| Compound | Space group | System | Method | Average volume per atom [A^3/atom] |
|---|---|---|---|---|
| monoclinic Si2CGe | Pm | -1.5% biaxial strain in the (001) plane | PET-MAD-S 1.6 (machine-learned potential) | 14.5 |
| tetragonal SnCdTe2 | P4/mmm | - | r2SCAN meta-GGA | 30.0 |
| trigonal GeBiSb3Te7 | P3m1 | - | r²SCAN+rVV10 | 32.1 |
| Co2NiSi6 | I4/mmm | +0.8% biaxial strain in the (110) plane | GFN1-xTB (tight binding) | 14.1 |